Calculations on Br substituting for S in Ag2HgSiSSe3 (space group Cm) (1 in 4) with AM05 (remark: doubtful: it includes the strain energy of another functional's geometry) yield a substitution energy of 0.31 eV. Calculations on S_{Cl} in monoclinic VH4O2Cl2 (space group No. 12) (1/10 substitution) with r2SCAN (remark: not the ground state) yield a substitution energy of 1.12 eV.